{"formula": "WTi2VC4", "case": "(11-20) film, about 8 Å thick, with Hf for the outermost Ti", "xc": "SOGGA", "calculated Eg [eV]": 0.00}
{"formula": "CrMnO2F2", "sg": "Cmmm", "xc": "hybrid DFT (HSE06)", "remark": "doubtful", "calculated Eg [eV]": 1.48}
{"formula": "HfZr5FeNi", "sg": "Fmm2", "xc": "DFT (PBEsol)", "calculated Eg [eV]": 0.00}
{"formula": "Zr2AlSi2", "sg": "Immm", "case": "(100) surface, 3.9 Å film", "xc": "hybrid DFT (HSE06)", "calculated Eg [eV]": 0.00}
{"formula": "Fe2Ni12AlGa", "sg": "I4/mmm", "xc": "DFT (PBEsol)", "calculated Eg [eV]": 0.00}
{"formula": "Mo2SSe2Te", "sg": "Cm", "xc": "HISS", "calculated Eg [eV]": 1.33}
{"formula": "PtSe", "sg": "Fm-3m", "xc": "LAK", "calculated Eg [eV]": 0.00}
{"formula": "Ti3RhIr8", "sg": "P2/m", "xc": "HSE12s", "calculated Eg [eV]": 0.00}
{"formula": "ZrCu2Ga", "sg": "Fm-3m", "case": "(110) slab, 4.3 Å film", "xc": "hybrid DFT (HSE06)", "calculated Eg [eV]": 0.00}
{"formula": "CaZn3Ge2", "sg": "C2/m", "case": "(100) surface, 21.5 Å film", "xc": "HSE12s", "calculated Eg [eV]": 0.00}
{"formula": "Ta4FePt", "sg": "P4/mcc", "xc": "DFT (PBEsol)", "calculated Eg [eV]": 0.00}
{"formula": "YSc2S3", "sg": "P-3m1", "case": "(10-10) slab, 9.6 Å film", "xc": "DFT-LDA", "calculated Eg [eV]": 0.00}
{"formula": "Ca4Mg", "sg": "P-42_1c", "case": "(001) slab, 15.4 Å film", "xc": "HISS", "calculated Eg [eV]": 0.00}
{"formula": "CaFePN", "sg": "P4/nmm", "xc": "hybrid DFT (HSE06)", "calculated Eg [eV]": 0.00}
{"formula": "Sr3Au2Ga4", "sg": "C2/m", "case": "(010) slab, 9.0 Å film", "xc": "DFT (PBEsol)", "calculated Eg [eV]": 0.00}
{"formula": "In2Al2BAs5", "sg": "R3m", "xc": "DFT (PBEsol)", "calculated Eg [eV]": 0.00}
{"formula": "TiPt2", "sg": "Immm", "case": "(010) slab, 5.7 Å film", "xc": "hybrid DFT (HSE06)", "calculated Eg [eV]": 0.00}
{"formula": "YCuO3", "sg": "Pnma", "xc": "hybrid DFT (HSE06)", "calculated Eg [eV]": 1.71}
{"formula": "MgMnF4", "sg": "C2/c", "case": "(001) slab, 5.5 Å film", "xc": "DFT (r2SCAN)", "calculated Eg [eV]": 3.41}
{"formula": "YSc2InC", "sg": "P4/mmm", "xc": "r²SCAN+D3(BJ)", "calculated Eg [eV]": 0.00}
{"formula": "PbAl2TiO6", "sg": "C2/c", "xc": "DFT (r2SCAN)", "calculated Eg [eV]": 3.86}
{"formula": "TiMo", "sg": "Pmmn", "case": "(100) slab, 11.1 Å film", "xc": "HISS", "calculated Eg [eV]": 0.00}
{"formula": "Ca2LaAlN", "sg": "Cmmm", "xc": "DFT (r2SCAN)", "calculated Eg [eV]": 0.00}
{"formula": "MgCuAs", "sg": "P3m1", "case": "(11-20) slab, 4.1 Å film", "xc": "HSE03", "calculated Eg [eV]": 1.18}
{"formula": "La2WN4", "sg": "Fddd", "case": "(010) slab, 8.0 Å film", "xc": "HISS", "calculated Eg [eV]": 2.19}
{"formula": "MgSc3Ir2", "case": "film, in (110) orientation,, about 9 Å thick (on the ordered crystal's own axes)", "xc": "DFT (PBEsol)", "calculated Eg [eV]": 0.00}
{"formula": "MgNi3", "sg": "P6_3/mmc", "xc": "SOGGA", "calculated Eg [eV]": 0.00}
{"formula": "ZrNbAlC", "sg": "P-3m1", "case": "(10-10) slab, 8.3 Å film", "xc": "DFT (r2SCAN)", "calculated Eg [eV]": 0.00}
{"formula": "Pb8Se3S3", "sg": "C2/m", "xc": "DFT-LDA", "calculated Eg [eV]": 0.00}
{"formula": "Ir3CoSi2", "sg": "Pmc2_1", "xc": "HSEsol", "calculated Eg [eV]": 0.00}
{"formula": "Ta3W5", "sg": "P4/mmm", "case": "(110) slab, 9.0 Å film", "xc": "HISS", "calculated Eg [eV]": 0.00}
{"formula": "IrSn4", "case": "film, in (100) orientation,, about 13 Å thick", "xc": "DFT (r2SCAN)", "calculated Eg [eV]": 0.00}